DFT results

compound & symmetry & system & functional & remark & result \\
\hline
PdSi & Pnma & interstitial O & RPBE & not checked against measurements & relative formation energy of O (most stable site = 0) under extreme Pd-rich conditions, at which a native defect forms at no energy cost 0.67 eV; ΔE$_f$ relative to the most stable O site (midpoint chemical potentials) 1.01 eV \\
hexagonal Al$_5$W & P6$_3$22, #182 & (V$_{Al}$–O$_{i}$) defect complex, vacancy on the 2d Al site, in a hole beside the vacant site & r2SCAN meta-GGA & not checked against measurements; probably only metastable against splitting into two defects & relative formation energy of O (most stable site = 0) under extreme Al-rich conditions, at which a native defect forms at no energy cost 3.11 eV; relative formation energy of O (most stable site = 0) under extreme W-rich conditions, at which a native defect forms at no energy cost 2.58 eV; ΔE$_f$ relative to the most stable O site (midpoint chemical potentials) 2.85 eV \\
tetragonal Al$_3$Hf & I4/mmm, #139 & (V$_{Hf}$–O$_{i}$) defect complex, D0_22 structure & RPBE & not checked against measurements & relative formation energy of O (most stable site = 0) under extreme Al-rich conditions, at which a native defect forms at no energy cost 0.00 eV; relative formation energy of O (most stable site = 0) under extreme Hf-rich conditions, at which a native defect forms at no energy cost 1.44 eV; ΔE$_f$ relative to the most stable O site (midpoint chemical potentials) 0.36 eV \\